First-principles data

| crystal | case | functional | remark | result |
|---|---|---|---|---|
| gaseous SnF(NH2)⁻ | doublet, anion of: amidofluorotin | ωB97X-D3(BJ) | - | Hirshfeld charge of the tin atom -0.21 e; Hirshfeld charge of the fluorine atom -0.44 e; net Hirshfeld charge on the amido (NH2) group -0.35 e; Hirshfeld spin population ρ_spin(Sn) 0.91; Hirshfeld spin population ρ_spin(F) 0.04; Hirshfeld spin density on the amido ligand 0.05 |
| gaseous SnCp | name: (cyclopentadienyl)tin | ωB97X-D3(BJ) | - | Hirshfeld charge of the tin atom 0.20 e; net Hirshfeld charge on the C₅H₅ ligand -0.20 e; Hirshfeld spin population ρ_spin(Sn) 0.84; cyclopentadienyl ligand spin population from Hirshfeld analysis 0.16 |
| gaseous Sn(SiH3)4⁺ | doublet, cation of: tetrakis(silyl)tin | ωB97X-D3(BJ) | - | Hirshfeld charge of the tin atom 0.23 e; least positive Hirshfeld charge on one silyl ligand 0.15 e; most positive Hirshfeld charge on one silyl ligand 0.23 e; Hirshfeld spin population ρ_spin(Sn) 0.39; lowest Hirshfeld spin population on one silyl ligand 0.02; highest Hirshfeld spin population on one silyl ligand 0.28 |
| gaseous SnMe3(NMe2) | name: (dimethylamido)trimethyltin | ωB97X-D3(BJ) | - | Hirshfeld charge of the tin atom 0.56 e; Hirshfeld charge q(CH3) of each methyl ligand -0.11 e; Hirshfeld charge on the NMe2 ligand -0.21 e |
| gaseous SnH(NMe2)2⁺ | singlet, cation of: bis(dimethylamido)hydridotin | ωB97X-D3(BJ) | - | Hirshfeld charge of the tin atom 0.80 e; Hirshfeld (stockholder) charge of the terminal H directly attached to the central Sn 0.00 e; net charge on each dimethylamido ligand from Hirshfeld population analysis 0.10 e |
| gaseous SnCl2(NMe2) | name: dichloro(dimethylamido)tin | ωB97X-D3(BJ) | - | Hirshfeld charge of the tin atom 0.33 e; Hirshfeld partial charge on each chlorine atom -0.29 e; Hirshfeld charge on the NMe2 ligand 0.24 e; Hirshfeld spin population ρ_spin(Sn) 0.02; unpaired spin population on each chlorine from Hirshfeld analysis 0.01; integrated spin density on the dimethylamido moiety (Hirshfeld partitioning) 0.95 |
| gaseous SnMe(OH) | name: hydroxo(methyl)tin | ωB97X-D3(BJ) | - | Hirshfeld charge of the tin atom 0.42 e; methyl ligand Hirshfeld charge q(Me) -0.16 e; Hirshfeld partial charge of the OH fragment -0.25 e |
| gaseous SnMe2(NMe2) | name: (dimethylamido)dimethyltin | ωB97X-D3(BJ) | - | Hirshfeld charge of the tin atom 0.38 e; Hirshfeld charge q(CH3) of each methyl ligand -0.12 e; Hirshfeld charge on the NMe2 ligand -0.15 e; Hirshfeld spin population ρ_spin(Sn) 0.60; Hirshfeld spin on each CH₃ ligand 0.1; integrated spin density on the dimethylamido moiety (Hirshfeld partitioning) 0.18 |
| gaseous SnPhCl3 | name: trichloro(phenyl)tin | ωB97X-D3(BJ) | - | Hirshfeld charge of the tin atom 0.55 e; Hirshfeld charge on the phenyl ligand 0.00 e; Hirshfeld partial charge on each chlorine atom -0.18 e |
| gaseous SnCl3(acac)⁻ | doublet, anion of: (acetylacetonato)trichlorotin | ωB97X-D3(BJ) | - | Hirshfeld charge of the tin atom 0.41 e; minimum Hirshfeld charge on a single Cl atom -0.37 e; max. Hirshfeld charge on one Cl atom -0.36 e; net charge on the acac moiety from Hirshfeld population analysis -0.32 e; Hirshfeld spin population ρ_spin(Sn) 0.48; lowest Hirshfeld atomic spin density among the Cl atoms 0.13 |
| gaseous SnMe(NH2)3⁻ | doublet, anion of: triamido(methyl)tin | ωB97X-D3(BJ) | the ion is at best metastable | Hirshfeld charge of the tin atom 0.25 e; methyl ligand Hirshfeld charge q(Me) -0.26 e; minimum Hirshfeld fragment charge q(NH₂) of one amido ligand -0.34 e; highest charge on a coordinated NH₂ group from Hirshfeld population analysis -0.30 e; Hirshfeld spin population ρ_spin(Sn) 0.50; Hirshfeld spin population on the methyl ligand 0.07 |
| gaseous SnF(NH2)2⁻ | singlet, anion of: diamidofluorotin | ωB97X-D3(BJ) | - | Hirshfeld charge of the tin atom 0.11 e; Hirshfeld charge of the fluorine atom -0.44 e; Hirshfeld q(NH2) per ligand -0.34 e |
| gaseous Sn(tBu)(NMe2)3 | name: (tert-butyl)tris(dimethylamido)tin | ωB97X-D3(BJ) | - | Hirshfeld charge of the tin atom 0.60 e; total Hirshfeld charge of the C(CH₃)₃ moiety -0.04 e; net charge on each dimethylamido ligand from Hirshfeld population analysis -0.18 e |
| gaseous SnH3(NMe2)⁺ | doublet, cation of: (dimethylamido)trihydridotin | ωB97X-D3(BJ) | - | Hirshfeld charge of the tin atom 0.61 e; q_Hirshfeld of each terminal H on the central Sn -0.03 e; Hirshfeld charge on the NMe2 ligand 0.49 e; Hirshfeld spin population ρ_spin(Sn) 0.02; integrated spin density per monoatomic H ligand of the central Sn (Hirshfeld partitioning) 0.01; integrated spin density on the dimethylamido moiety (Hirshfeld partitioning) 0.96 |
| gaseous SnMe2(NH2) | name: amidodimethyltin | ωB97X-D3(BJ) | - | Hirshfeld charge of the tin atom 0.41 e; Hirshfeld charge q(CH3) of each methyl ligand -0.12 e; net Hirshfeld charge on the amido (NH2) group -0.17 e; Hirshfeld spin population ρ_spin(Sn) 0.63; Hirshfeld spin on each CH₃ ligand 0.11; Hirshfeld spin density on the amido ligand 0.14 |
| gaseous SnO2 | name: tin dioxide | ωB97X-D3(BJ) | - | Hirshfeld charge of the tin atom 0.89 e; Hirshfeld partial charge on each oxygen atom -0.44 e |
| gaseous SnH3(SiH3)⁻ | doublet, anion of: trihydrido(silyl)tin | ωB97X-D3(BJ) | the ion is at best metastable | Hirshfeld charge of the tin atom -0.07 e; q_min (Hirshfeld, one terminal H on central Sn) -0.19 e; most positive Hirshfeld partial charge on a single terminal H at the Sn centre -0.15 e; Hirshfeld group charge q(silyl) -0.43 e; Hirshfeld spin population ρ_spin(Sn) 0.40; minimum Hirshfeld spin population ρ_s among H atoms bonded only to the central Sn 0.00 |
| gaseous SnF3 | name: tin trifluoride | ωB97X-D3(BJ) | - | Hirshfeld charge of the tin atom 0.81 e; Hirshfeld partial charge on each fluorine atom -0.27 e; Hirshfeld spin population ρ_spin(Sn) 0.67; unpaired spin population on each fluorine from Hirshfeld analysis 0.11 |
| gaseous SnH3(SiMe3)⁺ | doublet, cation of: trihydrido(trimethylsilyl)tin | ωB97X-D3(BJ) | - | Hirshfeld charge of the tin atom 0.52 e; q_Hirshfeld of each terminal H on the central Sn -0.03 e; Hirshfeld charge on the trimethylsilyl ligand 0.58 e; Hirshfeld spin population ρ_spin(Sn) 0.42; integrated spin density per monoatomic H ligand of the central Sn (Hirshfeld partitioning) 0.03; Hirshfeld spin population on the trimethylsilyl ligand 0.48 |
| gaseous SnFBr⁻ | doublet, anion of: bromofluorotin | ωB97X-D3(BJ) | - | Hirshfeld charge of the tin atom -0.15 e; Hirshfeld charge of the fluorine atom -0.41 e; Hirshfeld charge of the bromine atom -0.44 e; Hirshfeld spin population ρ_spin(Sn) 0.90; Hirshfeld spin population ρ_spin(F) 0.04; Hirshfeld spin population ρ_spin(Br) 0.06 |
| gaseous SnCl4(SMe2)⁺ | doublet, in loosely held pieces, cation of: tetrachloro(dimethyl sulfide)tin | ωB97X-D3(BJ) | - | Hirshfeld charge of the tin atom 0.59 e; minimum Hirshfeld charge on a single Cl atom -0.12 e; max. Hirshfeld charge on one Cl atom -0.08 e; Hirshfeld spin population ρ_spin(Sn) 0.01; lowest Hirshfeld atomic spin density among the Cl atoms 0.00; maximum Hirshfeld spin population ρ_s(Cl) 0.12 |
| gaseous SnCl3(OiPr) | name: trichloro(isopropoxo)tin | ωB97X-D3(BJ) | - | Hirshfeld charge of the tin atom 0.61 e; Hirshfeld partial charge on each chlorine atom -0.16 e; net Hirshfeld charge on the OiPr ligand -0.15 e |
| gaseous SnEt2⁺ | doublet, cation of: diethyltin | ωB97X-D3(BJ) | - | Hirshfeld charge of the tin atom 0.77 e; charge per ethyl group (Hirshfeld) 0.12 e; Hirshfeld spin population ρ_spin(Sn) 0.60; Hirshfeld spin population on each ethyl ligand 0.2 |
| gaseous SnMe3(OMe)⁺ | doublet, cation of: methoxotrimethyltin | ωB97X-D3(BJ) | - | Hirshfeld charge of the tin atom 0.68 e; Hirshfeld charge q(CH3) of each methyl ligand 0.00 e; net Hirshfeld charge on the methoxide ligand 0.32 e; Hirshfeld spin population ρ_spin(Sn) 0.01; Hirshfeld spin on each CH₃ ligand 0.02; Hirshfeld α − β electron population of the CH3O fragment 0.96 |
| gaseous SnH3(NiPr2) | name: (diisopropylamido)trihydridotin | ωB97X-D3(BJ) | - | Hirshfeld charge of the tin atom 0.41 e; q_min (Hirshfeld, one terminal H on central Sn) -0.10 e; most positive Hirshfeld partial charge on a single terminal H at the Sn centre -0.09 e; Hirshfeld charge on the diisopropylamido ligand -0.12 e |
| gaseous Sn(NHMe)4⁺ | doublet, cation of: tetrakis(methylamido)tin | ωB97X-D3(BJ) | - | Hirshfeld charge of the tin atom 0.75 e; least positive Hirshfeld charge on one methylamido ligand -0.05 e; most positive Hirshfeld charge on one methylamido ligand 0.40 e; Hirshfeld spin population ρ_spin(Sn) 0.03; lowest Hirshfeld spin population on one methylamido ligand 0.00; highest Hirshfeld spin population on one methylamido ligand 0.95 |
| gaseous SnH(vinyl)⁻ | doublet, anion of: hydrido(vinyl)tin | ωB97X-D3(BJ) | - | Hirshfeld charge of the tin atom -0.39 e; Hirshfeld (stockholder) charge of the terminal H directly attached to the central Sn -0.20 e; Hirshfeld charge of the vinyl ligand -0.42 e; Hirshfeld spin population ρ_spin(Sn) 0.84; Hirshfeld spin on the terminal H bound directly to the central Sn 0.03; sum of Hirshfeld atomic spin populations over the vinyl ligand 0.13 |
| gaseous SnCl4(OH2) | name: aquatetrachlorotin | ωB97X-D3(BJ) | - | Hirshfeld charge of the tin atom 0.53 e; minimum Hirshfeld charge on a single Cl atom -0.19 e; max. Hirshfeld charge on one Cl atom -0.16 e; Hirshfeld charge on the aqua ligand 0.16 e |
| gaseous SnMeCl3 | name: trichloro(methyl)tin | ωB97X-D3(BJ) | - | Hirshfeld charge of the tin atom 0.56 e; methyl ligand Hirshfeld charge q(Me) -0.01 e; Hirshfeld partial charge on each chlorine atom -0.18 e |
| gaseous Sn(OH)4⁻ | doublet, anion of: tetrahydroxotin | ωB97X-D3(BJ) | - | Hirshfeld charge of the tin atom 0.39 e; minimum q_Hirshfeld among the OH ligands -0.36 e; highest charge on one hydroxyl ligand from Hirshfeld population analysis -0.34 e; Hirshfeld spin population ρ_spin(Sn) 0.59; min. Hirshfeld spin pop. per OH ligand 0.04; maximum spin population on an individual hydroxide ligand from Hirshfeld analysis 0.16 |
| gaseous SnMe2Br2⁺ | doublet, cation of: dibromodimethyltin | ωB97X-D3(BJ) | - | Hirshfeld charge of the tin atom 0.65 e; Hirshfeld charge q(CH3) of each methyl ligand 0.07 e; Hirshfeld partial charge on each bromine atom 0.11 e; Hirshfeld spin population ρ_spin(Sn) 0.01; Hirshfeld spin on each CH₃ ligand 0; unpaired spin population on each bromine from Hirshfeld analysis 0.50 |